{"compound": "Ni15ZnAl4", "space_group": "P4/mmm", "method": "r2SCAN", "magnetisation [T]": 0.27, "spin polarisation at Fermi level [%]": -59}
{"compound": "La4Mg3Sn", "space_group": "R-3m, rhombohedral", "method": "r2SCAN", "volume [Å³ per atom]": 31.3}
{"compound": "Au8In2Sb", "space_group": "C2/m, monoclinic", "method": "r2SCAN", "reflectance (450 nm) [%]": 68, "reflectance (550 nm) [%]": 72, "reflectance (633 nm) [%]": 72, "reflectance (650 nm) [%]": 72}
{"compound": "CsClF4", "space_group": "I4/mcm, tetragonal", "method": "r²SCAN shifted to the HSE06 gap", "onset of direct absorption at 1 per μm [eV]": 5.83, "calculated onset above band gap [eV]": 0.25, "onset of direct absorption at 10 per μm [eV]": 6.58, "direct absorption at 589 nm [per μm]": 0.00, "efficiency of an ideal solar cell 0.5 μm thick by direct absorption [%]": 0.0}